First-principles data

When the band of the antisymmetric Si-Cl stretch of Cl bonded to Si (mixed with the skeletal bend at Si bonded to C, two Cl and O; one mode per cell) at the reacting site after the step O-H* + Si(nPr)Cl3 → O-Si(nPr)Cl2* + HCl on Q³ α-cristobalite SiO2(101) surface (4.9 SiOH nm⁻²) (supercell cross-section 1.6 nm²) is calculated with DFT (PBEsol) (remark: not checked against measurements; the product may have lower forms; rough, from few k-points), the total in-plane IR intensity per cell (both components added) is 200 km/mol.